{"formula": "W(NH2)2 → W(NH2) + NH2 (gas phase)", "xc": "B2GP-PLYP-D3(BJ)//ωB97X-D3(BJ)", "remark": "not checked against measurements; a ground state's spin is unsure", "bond dissociation energy at 0 K [eV]": 3.97}
{"formula": "the gas-phase dissociation Pt(MeCp) → Pt + MeCp", "xc": "r²SCAN-D4//ωB97X-D3(BJ)", "remark": "not checked against measurements; a ground state's spin is unsure", "bond dissociation energy at 0 K [eV]": 2.91}